tetragonal Au₂Zr (space group I4/mmm), (100) face, d_slab = 7.1 Å by BEEF-vdW => average DOS within approximately ±0.2 eV of the Fermi level 0.932 states/eV per atom
Mo₃Se₄Te₄W, neutral missing tellurium atom (site 2 of 4) in a sheet, 72 atoms/cell by PBEsol (remark: doubtful) => ionization potential 5.5 eV
ScHfIrRh (space group F-43m), neutral Ir-on-Hf antisite, 32-atom cell, from the pure elements by PBEsol => formation enthalpy 1.9 eV
tetragonal Co₂MgSn (space group P4/mmm), antimony dopant on a tin site, substitution level 1/8 by PBEsol => substitution energy E_sub 0.0 eV
trigonal MoS₃SeW (space group P3̄m1), phosphorus dopant on a selenium site, substitution level 1/6 by r2SCAN+D3(BJ)-ATM => substitution energy E_sub 1.3 eV
hexagonal Pt₂Si₃ (space group P6₃/mmc) by HISS => average DOS within approximately ±0.4 eV of the Fermi level 0.195 states/eV per atom
tetragonal Se₃TeZn₄ (space group I4̄2m), neutral selenium-on-tellurium antisite, 32-atom cell, chemical potentials of the pure elements by HSE06 (remark: doubtful: it includes the strain energy of another functional's geometry) => formation enthalpy -0.6 eV
hexagonal Ge₂V (space group P6₂22) by MACE-MPA-0 (machine-learned potential) => E_f -0.2 eV per atom
orthorhombic Ga₂HfPd (space group Pnma), (100) face, d_slab = 9.8 Å by HSE06 => calculated E_g 0.0 eV
hexagonal IrLaZn (space group P6̄m2), (112̄0) face, d_slab = 4.3 Å by r2SCAN+D3(BJ)-ATM+SOC => specific surface energy 1.1 J m⁻²
monoclinic Co₄HfZn₄Zr₃ (space group Cm) by PET-OMat-S (machine-learned potential) => G_Hill 56.87 GPa, Young's modulus (Voigt–Reuss–Hill average) 149.6 GPa, highest Gamma-point phonon wavenumber of the calculated cell 245.0 cm-1, excess enthalpy over a mechanical mixture of Cmcm ZrCoZn and Cmcm HfCoZn 0.964 meV atom⁻¹, polycrystalline Poisson's ratio ν (Hill average) 0.316, polycrystalline P-wave velocity 4.968 km/s
Au4Ag3 (space group Immm) by EAM (force field) => bulk modulus B 143 GPa